When Ti5Si in Cmmm (at 5 GPa) is calculated with PET-MAD-S 1.6 (machine-learned potential), the enthalpy relative to the R32 phase is 11.03 meV/atom.